DFT results

Within PBEsol on rescaled r2SCAN geometries, C bound to a monovacancy in tantalum in P42/mnm (energetically preferred inequivalent Ta site, equilibrium vacancies, partial pressures of CH4 and H2 both 1 bar, compound formation excluded) (remark: not checked against measurements) is found to have a log10 of the solubility in C atoms per host atom (100 °C) of -33.6, a log10 of the solubility in C atoms per host atom (400 °C) of -16.5 and a log10 of the solubility in C atoms per host atom (800 °C) of -8.3. C in an interstitial position (C_i) in RuTi in Pm-3m (p(CH4) = p(H2) = 1 bar, assuming no compound formation) was studied in r2SCAN+rVV10 on rescaled r2SCAN geometries (remark: not checked against measurements), where its log10 of the solubility in C atoms per host atom (100 °C) equals -26.4, its log10 of the solubility in C atoms per host atom (400 °C) equals -12.2 and its log10 of the solubility in C atoms per host atom (800 °C) equals -5.4. Within r2SCAN+rVV10 on rescaled r2SCAN geometries, C in an interstitial position (C_i) in vanadium disilicide in P6222 (p(CH4) = p(H2) = 1 bar, assuming no compound formation) (remark: not checked against measurements) is found to have a log10 of the solubility in C atoms per host atom (100 °C) of -43.3, a log10 of the solubility in C atoms per host atom (400 °C) of -21.9 and a log10 of the solubility in C atoms per host atom (800 °C) of -11.7.